Computed values

We ran PBEsol on HSE06 geometries on C on Si's site next to Si on C's site in 4H-SiC (P63mc) (4H polytype, charge +1, spin 1/2, on the hexagonal site of C and the quasi-cubic site of Si, about Cs symmetry, nucleus: Si with 4 C at 1.88 to 1.90 Å, 4.84 Å from the atom with the most spin, mean of 2 alike) (remark: rough, as it's sensitive to the k-mesh; the isotropic part lacks core polarization) and found that its isotropic hyperfine constant a(²⁹Si) is 2.83 MHz and its ²⁹Si anisotropic hyperfine parameter b (with A∥ = a + 2b) is -3.92 MHz.